DFT results

molybdenum dihydride (#225) by r2SCAN -> bulk modulus 220 GPa
lithium hexafluorogermanate (#136) by r2SCAN+rVV10 -> bulk modulus 63 GPa
cesium hexafluorostannate (#164) by r2SCAN+rVV10 -> bulk modulus 30 GPa
Mg2Zn3SeS4 (#119) by r2SCAN -> bulk modulus 68 GPa